EuMnNH2 (P4/mmm) by r²SCAN => mean Bader basin volume (Eu) 16.4 Å³, mean Bader basin volume (Mn) 9.8 Å³, mean Bader basin volume (N) 12.4 Å³, mean Bader basin volume (H) 6.3 Å³